Na2Ag2Br3I in C2 was studied in B1WC (remark: doubtful: it includes the strain energy of another functional's geometry), where its energy of mixing from Ag4Br3I and Na4Br3I in the I-42m structure equals -2.287 meV/atom.